DFT results

α-Al2O3 (space group R-3c), N on O's site next to interstitial H, in its lowest form at each charge; HSEsol (remark: the pair may not be bound; not checked against measurements); lowest eigenvalue of the elastic dipole tensor in charge state -2, with the Fermi level at the VBM (positive for lattice expansion) -6.7 eV; intermediate principal component of the defect elastic dipole in charge state -2, Fermi energy at the valence-band maximum, positive for a defect that expands the host 24.8 eV; largest principal value of the elastic dipole tensor in charge state -2 with the Fermi level at the VBM (positive for lattice expansion) 28.4 eV
Al-substituted Pbca ZrO2 (antipolar orthorhombic), Al/(all cations) = 6.25%, compensating O vacancy site fraction = 1.56%, ε_xx = ε_yy = 0% referred to the polar phase's (111) plane, this phase's own lowest-energy orientation, one SQS realization, Zr30Al2O63; HSE06 on r2SCAN+rVV10 geometries (remark: not checked against measurements); ΔE vs. polar Pca21 film 18.2 meV per formula unit